Computed values

crystal & space group & theory & result \\
\hline
tetragonal SmAg₄Cd₂ & I4/mmm, no. 139 & r2SCAN meta-GGA & average volume per atom 20 A^3/atom \\
CaNbO$_4$(110) surface & P$\bar{1}$, triclinic & band alignment in G0W0 (on r²SCAN's bands) & E$_{vac}$ − E$_{VBM}$ (G0W0, lowest-energy surface) 7.68 eV; E$_{vac}$ − E$_{CBM}$ (G0W0, most stable face) 2.36 eV \\